Simulation summary

compound	space group	system	theory	remark	computed band gap E_g [eV]
monoclinic CAsF5N2OS2	P21/c	-	HISS	-	4.44
CrPd8	I4/mmm	spins alternating (110) planes	r²SCAN	-	0.00
triclinic C36H22Br3N10	P-1	-	HSE06+D3(BJ)	-	0.50
tetragonal SrCaCo4As4	I422	-	vdW-DF3-opt2	-	0.00
hexagonal Zr5CdPb3	P63/mcm	-0.5% biaxial strain in the (0001) plane	mTASK	-	0.00
monoclinic SnGeBi4Te8	Cm	+3% uniaxial strain along [010]	rev-vdW-DF2	-	0.19
trigonal Sc2H2FBr3	P3m1	+2.25% shear strain between [11-20] and [0001]	GW (G0W0 from r2SCAN)	-	4.91
Rb3TaTe4	I-43m	+3.6% biaxial strain in the (001) plane, other dimensions held	vdW-DF2	-	1.30
Sc2BiSbSe6	Cm	+4.5% shear strain between [001] and [010]	HSE06+D3	doubtful: the k-points may have missed a band edge, or a crossing of bands	1.43
trigonal CsKGe2As2	P3m1	-	HSE	-	0.61
C10H6Al2F4N4	C2/m	on the lattice of C10H6Ga2F4N4	SCAN0	-	5.92
triclinic C56H62Ge2	P-1	-	DD-r2SCANH	-	2.68
trigonal PtSeTe	P3m1	-	rev-vdW-DF2	-	0.00
orthorhombic VFePd4	Cmmm	on the lattice of NbFePd4	PBEsol+DMFT	-	0.00
Cd3HgSe2Te2	Amm2	-	HSE	-	0.85
orthorhombic TaNiSi2	Cmcm	-	PBEsol+DMFT	-	0.00